Computed values

Sc7Hf (space group No. 225) by DFT (r2SCAN) -> interband contribution to ε2 at 0.5 eV 60, interband contribution to ε2 at 0.75 eV 33, interband contribution to ε2 at 1 eV 27, interband contribution to ε2 at 1.25 eV 26, interband contribution to ε2 at 1.5 eV 21, interband contribution to ε2 at 2 eV 12
Y4RuPd3 (space group No. 123) by DFT (r2SCAN) -> interband contribution to ε2 at 3 eV 6.9, interband contribution to ε2 at 5 eV 8.5
ZrRh4Zn2In (space group No. 123) by DFT (r2SCAN) -> interband contribution to ε2 at 3 eV 17, interband contribution to ε2 at 5 eV 9.5
YV2B6 (space group No. 191) by DFT (r2SCAN) -> interband contribution to ε2 at 0.5 eV 26, interband contribution to ε2 at 0.75 eV 25, interband contribution to ε2 at 1 eV 19, interband contribution to ε2 at 1.25 eV 24, interband contribution to ε2 at 1.5 eV 22, interband contribution to ε2 at 2 eV 20
Pd8Ag2Al (space group No. 12) by DFT (r2SCAN) -> interband contribution to ε2 at 3 eV 11, interband contribution to ε2 at 5 eV 5.1
Y2TaPd9 (space group No. 123) by DFT (r2SCAN) -> interband contribution to ε2 at 0.5 eV 3.7, interband contribution to ε2 at 0.75 eV 4.6, interband contribution to ε2 at 1 eV 10, interband contribution to ε2 at 1.25 eV 13, interband contribution to ε2 at 1.5 eV 21, interband contribution to ε2 at 2 eV 38
MnPtCu2 (space group P4/mmm) by DFT (r2SCAN) -> interband contribution to ε2 at 3 eV 13, interband contribution to ε2 at 5 eV 5.6
Y3Au4Al2 (space group No. 38) by DFT (r2SCAN) -> interband contribution to ε2 at 3 eV 11, interband contribution to ε2 at 5 eV 6.6
Nb5Si2Sb (space group No. 140) by DFT (r2SCAN) -> interband contribution to ε2 at 0.5 eV 94, interband contribution to ε2 at 0.75 eV 51, interband contribution to ε2 at 1 eV 30, interband contribution to ε2 at 1.25 eV 26, interband contribution to ε2 at 1.5 eV 21, interband contribution to ε2 at 2 eV 18
Rh2ZnIn (space group No. 123) by DFT (r2SCAN) -> interband contribution to ε2 at 0.5 eV 14, interband contribution to ε2 at 0.75 eV 16, interband contribution to ε2 at 1 eV 17, interband contribution to ε2 at 1.25 eV 18, interband contribution to ε2 at 1.5 eV 19, interband contribution to ε2 at 2 eV 18
Sr2NiPtZn6 (space group No. 225) by DFT (r2SCAN) -> interband contribution to ε2 at 0.5 eV 15, interband contribution to ε2 at 0.75 eV 5.5, interband contribution to ε2 at 1 eV 7.2, interband contribution to ε2 at 1.25 eV 14, interband contribution to ε2 at 1.5 eV 12, interband contribution to ε2 at 2 eV 13
Cu2HgGeTe3S (space group No. 8) by r²SCAN+rVV10 -> interband contribution to ε2 at 3 eV 9.9, interband contribution to ε2 at 5 eV 9.0
Mg2TaPd8 (space group C2/m) by DFT (r2SCAN) -> interband contribution to ε2 at 0.5 eV 78, interband contribution to ε2 at 0.75 eV 43, interband contribution to ε2 at 1 eV 40, interband contribution to ε2 at 1.25 eV 35, interband contribution to ε2 at 1.5 eV 30, interband contribution to ε2 at 2 eV 27
YSc2RhPd2Sn3 (space group No. 38) by DFT (r2SCAN) -> interband contribution to ε2 at 3 eV 18, interband contribution to ε2 at 5 eV 8.1
Sc6PtSn2 (space group No. 189) by DFT (r2SCAN) -> interband contribution to ε2 at 0.5 eV 43, interband contribution to ε2 at 0.75 eV 26, interband contribution to ε2 at 1 eV 29, interband contribution to ε2 at 1.25 eV 24, interband contribution to ε2 at 1.5 eV 18, interband contribution to ε2 at 2 eV 11
Rh2Te3 (space group No. 167) by DFT (r2SCAN) -> interband contribution to ε2 at 3 eV 19, interband contribution to ε2 at 5 eV 5.7
Y6GaSe2S3 (space group No. 12) by DFT (r2SCAN) -> interband contribution to ε2 at 3 eV 5.7, interband contribution to ε2 at 5 eV 5.2
Sc2Ni3Al (space group No. 194) by DFT (r2SCAN) -> interband contribution to ε2 at 0.5 eV 50, interband contribution to ε2 at 0.75 eV 45, interband contribution to ε2 at 1 eV 34, interband contribution to ε2 at 1.25 eV 38, interband contribution to ε2 at 1.5 eV 28, interband contribution to ε2 at 2 eV 24
YZrZn4 (space group No. 47) by DFT (r2SCAN) -> interband contribution to ε2 at 3 eV 8.6, interband contribution to ε2 at 5 eV 9.9
Ba3Zn2Ga3 (space group C2/m) by DFT (r2SCAN) -> interband contribution to ε2 at 3 eV 8.0, interband contribution to ε2 at 5 eV 4.4
Sc2InSn (space group No. 123) by DFT (r2SCAN) -> interband contribution to ε2 at 3 eV 15, interband contribution to ε2 at 5 eV 9.4
Y6PtAs2Se3 (space group No. 12) by DFT (r2SCAN) -> interband contribution to ε2 at 3 eV 6.7, interband contribution to ε2 at 5 eV 8.2
BaPdZn2Ga (space group No. 123) by DFT (r2SCAN) -> interband contribution to ε2 at 3 eV 11, interband contribution to ε2 at 5 eV 5.0
AuZnSn2 (space group R3m) by DFT (r2SCAN) -> interband contribution to ε2 at 0.5 eV 62, interband contribution to ε2 at 0.75 eV 29, interband contribution to ε2 at 1 eV 36, interband contribution to ε2 at 1.25 eV 38, interband contribution to ε2 at 1.5 eV 26, interband contribution to ε2 at 2 eV 26
Ti9W4Co (space group No. 194) by DFT (r2SCAN) -> interband contribution to ε2 at 0.5 eV 76, interband contribution to ε2 at 0.75 eV 63, interband contribution to ε2 at 1 eV 49, interband contribution to ε2 at 1.25 eV 41, interband contribution to ε2 at 1.5 eV 34, interband contribution to ε2 at 2 eV 26
Mg2Pt3Si2 (space group No. 160) by DFT (r2SCAN) -> interband contribution to ε2 at 0.5 eV 61, interband contribution to ε2 at 0.75 eV 44, interband contribution to ε2 at 1 eV 26, interband contribution to ε2 at 1.25 eV 19, interband contribution to ε2 at 1.5 eV 17, interband contribution to ε2 at 2 eV 14
VPtB (space group No. 63) by DFT (r2SCAN) -> interband contribution to ε2 at 3 eV 17, interband contribution to ε2 at 5 eV 10
Mg3Ag4 (space group No. 139) by DFT (r2SCAN) -> interband contribution to ε2 at 3 eV 3.0, interband contribution to ε2 at 5 eV 2.6
Pd15AgBi4 (space group No. 123) by DFT (r2SCAN) -> interband contribution to ε2 at 3 eV 12, interband contribution to ε2 at 5 eV 6.6
Sc5Pd4Zn (space group No. 123) by DFT (r2SCAN) -> interband contribution to ε2 at 3 eV 5.9, interband contribution to ε2 at 5 eV 13
CaMgIr (space group Pnma) by DFT (r2SCAN) -> interband contribution to ε2 at 3 eV 11, interband contribution to ε2 at 5 eV 4.7
YbNiAl (space group No. 189) by DFT (r2SCAN) -> interband contribution to ε2 at 3 eV 11, interband contribution to ε2 at 5 eV 5.3